{"formula": "Sr2SnSb2", "sg": "Cmc21", "xc": "MACE-MPA-0 (machine-learned potential)", "lowest zone-centre optic mode frequency (negative when imaginary) [cm^-1]": 38.81}